Task: estimate the r2SCAN result for the (110) facet of Sm2W3Si4 [P21/c].
Answer: surface energy per unit area 1.79 J/m^2